single gold adatom at the B-type step edge, with its triangular microfacet, on titanium (0001) / transition-state theory on r2SCAN+rVV10 with PBEsol's prefactor (remark: this method missed its lab check on barriers; the prefactor is assumed, and may be tenfold off) / exchange rate per path for step descent at 25 °C 2.1e+07 s⁻¹ / exchange rate per path for step descent at 100 °C 2e+08 s⁻¹ / exchange rate per path for step descent at 250 °C 2.6e+09 s⁻¹ / exchange rate per path for step descent at 400 °C 1.1e+10 s⁻¹
single Ir adatom at an A-type step on Ir(111) with Ni in every other edge site / transition-state theory on RPBE with PBEsol's prefactor (remark: the same calculation in r2SCAN+rVV10 missed its lab check on barriers; the adatom is metastable, as it's lower once it enters or rearranges the surface; the added element's arrangement is assumed; the prefactor is assumed, and may be tenfold off) / exchange rate per path for step descent at 25 °C 1.1e+08 s⁻¹ / exchange rate per path for step descent at 100 °C 8.6e+08 s⁻¹ / exchange rate per path for step descent at 250 °C 9e+09 s⁻¹ / exchange rate per path for step descent at 400 °C 3.3e+10 s⁻¹
a single Hf adatom at a close-packed step of fcc Co(100) / transition-state theory on r2SCAN+rVV10 with RPBE's prefactor (remark: this method missed its lab check on barriers; the adatom is metastable, as it's lower once it enters or rearranges the surface; the prefactor is assumed, and may be tenfold off) / exchange rate per path for step descent at 25 °C 1400 s⁻¹ / exchange rate per path for step descent at 100 °C 90000 s⁻¹ / exchange rate per path for step descent at 250 °C 1e+07 s⁻¹ / exchange rate per path for step descent at 400 °C 1.4e+08 s⁻¹
single Nb adatom at a close-packed step on Nb(110) / transition-state theory on r2SCAN+rVV10 with PBEsol's prefactor (remark: this method missed its lab check on barriers; the slab's magnetism may be an artefact; the prefactor is assumed, and may be tenfold off) / exchange rate per path for step descent at 25 °C 8.7e+07 s⁻¹ / exchange rate per path for step descent at 100 °C 6.2e+08 s⁻¹ / exchange rate per path for step descent at 250 °C 5.7e+09 s⁻¹ / exchange rate per path for step descent at 400 °C 2e+10 s⁻¹